At the scalar-relativistic r2SCAN level, a neutral C atom interacting with a neutral Ag atom in vacuum (for the lowest state found, signed by the polarity of the silver end) shows a μ at 0.15 Å separation of -0.35 D, a μ at 0.2 Å separation of 0.13 D, a μ at 0.25 Å separation of 0.29 D, a μ at 0.3 Å separation of 0.22 D, a μ at 0.35 Å separation of -0.09 D and a μ at 0.4 Å separation of -0.60 D.

According to r2SCAN+rVV10, AlCl3 adsorbed on α-quartz SiO2(0001) with 9.7 geminal silanols per nm² (coverage 0.70 per nm², intact) (remark: this method missed its lab check; counts from the monomer, though the vapour can be largely dimers) has an electronic adsorption energy ΔE_ads, exothermic negative of -1.67 eV.

According to HSE06//r2SCAN+rVV10, the originally clean (10-10) surface of β-Si3N4 after replacement of 2 N with 3 O per site at a site density of 4.5 nm⁻² (1.32 nm² surface cell) (remark: a rebuilt layer, which a real surface needn't reach; the slab may be too thin) has a shift of the vacuum level from the unmodified surface, relative to the potential deep in the slab of -0.84 eV.

At the ωB97M-V/SMD//B3LYP-D4 level, the two-HF pathway for Si–O cleavage in the Si(OH)3-OSi(OH)3 model of SiO2 in aqueous solution (reactants plus 3 explicit H2O, preformed etchant complex conc. 1 M, associative mechanism) (remark: this method missed its lab check) shows a gas-phase electronic contribution to the activation free energy at 25 °C of -24.0 kJ mol⁻¹, a continuum solvation contribution to ΔG‡ at 25 °C of -8.3 kJ mol⁻¹, a ΔZPE term of the free-energy barrier ΔG‡ at 25 °C of 19.5 kJ mol⁻¹, a thermal enthalpy part of the Gibbs energy barrier at 25 °C of -6.3 kJ mol⁻¹ and a ΔG‡ − ΔH‡ at 25 °C (entropic term, −TΔS‡) of 69.7 kJ mol⁻¹.

According to transition-state theory on rev-vdW-DF2//r2SCAN+rVV10 (no better than guessing on published processes), the initial uptake of HfCl4 after the inhibitor acetylacetone (enol) (100 Pa; a layer with a one-molecule gap in each cell wherever it stays) on clean C54 TiSi2(001) versus amorphous SiO2 with 4.1 OH groups per nm² (under 10 Pa of precursor) (remark: this method missed its lab check on sticking probabilities; first steps on ideal surfaces, not a film's selectivity; one patch of a glass that a learned potential made; the slab has a lower form; this approach missed its lab check on selectivity; uptake on TiSi2(001) may be too high) has a log₁₀ of the uptake-rate ratio of TiSi2(001) to SiO2 at 150 °C of 0.1, a log₁₀ of the uptake-rate ratio of TiSi2(001) to SiO2 at 250 °C of 0.4 and a log₁₀ of the uptake-rate ratio of TiSi2(001) to SiO2 at 350 °C of 1.0.

At the PBE0-D3(BJ)//ωB97X-D3(BJ) level, the gas-phase dissociative ionization e⁻ + SnF(OH)2 → SnF(OH) + OH⁺ + 2 e⁻ (remark: not checked against measurements) shows a reaction threshold energy from thermochemistry at 0 K of 14.62 eV.

At the scalar-relativistic LDA level, a neutral Sb atom interacting with a neutral Xe atom in vacuum (lowest-lying state found, measured from the free-atom dissociation limit) (remark: not checked against measurements) shows an interatomic potential energy U(r) at r = 2.4 Å of 1.849 eV, an interatomic potential energy U(r) at r = 2.6 Å of 1.012 eV, an interatomic potential energy U(r) at r = 2.8 Å of 0.732 eV, an interatomic potential energy U(r) at r = 3 Å of 0.374 eV, an interatomic potential energy U(r) at r = 3.25 Å of 0.086 eV and an interatomic potential energy U(r) at r = 3.5 Å of -0.030 eV.

At the r2SCAN level, a Mn-for-Hf substitution in m-hafnium oxide (net spin moment: 4 μB for charge -1, 5 μB for charge -2) (remark: the host also self-traps holes; from an extrapolated curve; such barriers missed their lab check, and real ones can be far lower) shows a classical h⁺ capture barrier (CCD curve crossing, q_initial = -2) of 0.62 eV.